With PBEsol, we obtain for the (11-20) surface plane of In2CS [R3m] (film 7.7 angstroms in thickness) a calculated smallest direct gap of 0.644 eV.
With AM05, we obtain for Co substituting for Ru in RuNiAl4 [R-3m] (1 in 4) (remark: doubtful: it includes the strain energy of another functional's geometry) a substitution energy of 0.0 eV.
Calculations on Ga2Pd2Ce [P4/nmm] with MACE-MPA-0 (machine-learned potential) yield a volume of 19 Å³ per atom.
With PBEsol, we obtain for Mg6P3Br2Cl [R32] (remark: doubtful) a static permittivity of 11.